First-principles data

At the LAK on r2SCAN geometries level, an O atom (bonded to 2 In and 1 Zn; 3.18 Å from the defect) at interstitial H (charge -1; as a hydroxyl; nearest metals Zn at 2.4 Å, Ga at 2.7 Å, In at 2.8 Å, In at 2.9 Å and Zn at 3.3 Å) in InGaZnO4 in the amorphous state (remark: such values missed their lab check; a learned potential made the glass; metals trap two of the electrons, and in HSE06 such forms are almost never as stable as charge +1; includes a lasting rearrangement of the glass) shows a ¹⁷O quadrupole coupling constant (C_Q) of 4.31 MHz. At the PBE0-D3(BJ) on r2SCAN+rVV10 geometries level, the reaction Si-OH + HCl → Si-Cl + H2O of one molecule with one Si-OH bond in OH-containing amorphous SiO2 (OH/Si molar ratio 1/6, cell composition Si36O75H6) (local geometry of one site picked for a low-energy final state: 1.62 Å bond from the attacked Si (4 O ligands) to the leaving O (bound to 1 H and 1 Si, 124° apart)) (remark: not checked against measurements; the glass is a bond-switching model) shows an energy of the pre-reaction complex relative to the gas-phase molecule and the bare glass of -0.23 eV. According to ωB97M-V/SMD//B3LYP-D4, the third transition state in the aqueous cleavage of the Si-O bond of Si(CH2NH2)(OH)2-OSiH3 (a cluster model of a low-k film or a silane's monolayer) by HF with H3O⁺ (3 further explicit waters, etchant at 1 mol/L, its parts already together, associative path; at this point: Si-O breaks) has a WBI(Si–O_leaving) of 0.21, an IAO charge on the central Si atom of 1.86 e and a charge of the departing O atom in the intrinsic atomic orbital basis of -0.88 e. At the DFT-LDA level, centrosymmetric orthorhombic HfO2 (Pbcn) (lattice-matched to the polar phase's (001) plane under -3% biaxial strain, in its own preferred orientation by energy) (remark: not checked against measurements) shows a shortest pseudocubic lattice parameter of 4.828 Å, a second-longest pseudocubic lattice parameter of 5.027 Å and a pseudocubic long-axis length of 5.743 Å. According to transition-state theory on rev-vdW-DF2//r2SCAN+rVV10, the reaction RuO4 → RuO3* + O* at a full inhibitor layer of aniline (bound by aniline → C6H6N* + ½ H2; 1.9 per nm²) on Ru (0001), bare (1.57 nm² supercell, gas pressure 10 Pa) (remark: not checked against measurements; an upper limit; with estimated vibrations) has a log10 of the reaction probability per surface collision at 250 °C of 0.0. At the PBEsol ΔSCF on r2SCAN+rVV10 geometries level, an N atom (bonded to N and O) of gaseous nitrous oxide (N2O) (isolated molecule) shows an E_B(N 1s) (E_vac = 0, calibrated to one experimental line) of 412.39 eV and a N 1s BE shift from N with 3 bonded H neighbors in NH3 vapor of 6.87 eV. According to PBE0-D3(BJ)//ωB97X-D3(BJ), the gas-phase dissociative ionization e⁻ + CoCl2(SMe2) → CoCl(SMe2) + Cl⁺ + 2 e⁻ (remark: not checked against measurements) has a 0 K thermochemical limit for the reaction of 16.67 eV. At the r2SCAN+rVV10 level, Lu,Ta-codoped polar orthorhombic Hf0.5Zr0.5O2 (Pca2₁) with 3.12% Lu and 3.12% Ta on the cation sites (fully relaxed at zero stress, one Hf15Zr15LuTaO64 special quasirandom structure, uniform switching path that exchanges the polar and spacer layers) (remark: not checked against measurements) shows a total energy change on polarization reversal with the dopant configuration frozen of -0.1 meV per formula unit and a spontaneous polarisation along c, taken as half the switched charge of 53.6 μC/cm2. At the rev-vdW-DF2 level, an ordered monolayer of the alcohol C8H18O (R-OH → RO* + H*, R = octyl, H* on a surface anion) on bare α-Al2O3(0001) (2.56 molecules per nm², 1 per cell) (remark: this kind of calculation missed its lab check; such changes were mostly too negative) shows a coating-induced work function change Δφ from the vacuum level shift under flat-band conditions of 1.05 eV. At the r2SCAN on an unrelaxed geometry taken from a crystal level, gaseous Cu(C5H2F7N2)2 (C5H2F7N2 has SMILES N=C(C(F)=C([NH-])C(F)(F)F)C(F)(F)F) (from the crystal with space group P21/c, 4 formula units per primitive cell) shows an energy of the S = 3/2 state relative to the S = 1/2 state of 194 kJ/mol. According to r2SCAN on r2SCAN+rVV10 geometries, a surface In atom (bonded to 3 O and 4 F; 1.9 Å below the surface's top heavy atom) of fluorinated (111) surface of cubic bixbyite In2O3 with 10.1 F atoms per nm² (remark: one of several forms of this termination) has an In Bader charge (ground state) of 2.08 e and a final-state partial charge on In from Bader analysis, including the charge of the core hole of 2.55 e. At the GGA-PBEsol level, F interstitial migration in Mo (Im-3m) (path: the lowest for long-range travel) (remark: this method missed its lab check) shows a migration volume (positive if pressure raises the barrier) of 0.1 Å³, a rate of change of the diffusion barrier with equibiaxial tensile strain in the (110) plane, lowest value over orientations of -124 meV/%, a highest slope of migration energy vs. tensile biaxial strain in the (110) plane among hop orientations of 24 meV/%, a (∂E_m/∂ε)_min over orientations, uniaxial stress along [100], tension positive of -68 meV/% and a maximum strain derivative of the migration barrier over orientations, uniaxial stress along [100] (tensile strain positive) of 33 meV/%. At the RPBE on rescaled r2SCAN geometries level, an unsupported 0.67-nm-thick nanosheet with (112) faces, made of TaAs (I41md) (6 atomic layers thick, inequivalent surfaces, Ta termination on top) (remark: not checked against measurements) shows an energy ΔE above the bulk crystalline phase (T = 0 K) of 0.544 eV/atom and an effective surface energy γ_eff at 0 K (excess energy per nominal area) of 1.66 J/m². At the rev-vdW-DF2//r2SCAN+rVV10 level, the etch step *TiF2 + HF(g) → *TiF2-F + H (on 1 O) (HF splitting its H-F bond; once the site has reacted with 2 HF) on bare anatase TiO2 (101) slab (1.16 nm² slab cell) (remark: not checked against measurements; a lower path may exist) shows a forward activation barrier starting from the adsorbed reactant of 0.52 eV, a saddle-point energy relative to the separated reactants of -0.09 eV and a reverse barrier of 0.24 eV. At the B2GP-PLYP-D3(BJ)//ωB97X-D3(BJ) level, the gas-phase dissociation CH2=C=O → CO + CH2 (parent molecule: ketene) (remark: not checked against measurements) shows a BDE(0 K) of 3.38 eV. According to r2SCAN meta-GGA, a Hf atom (bonded to 7 O at 2.08 to 2.28 Å; 5.4 Å into the monoclinic HfO2(001) from the electrode's outer plane) in a stack of TiN(111)/m-HfO2(001)/TiN(111) stack (remark: one small model of the interface) has a Hf Bader charge (ground state) of 2.73 e.